Computed values

formula; method; remark; high-frequency dielectric constant ε∞; static permittivity εs
amorphous In68Si26Al6 oxide; r²SCAN+rVV10; a learned potential made the glass; 3.68; 13.0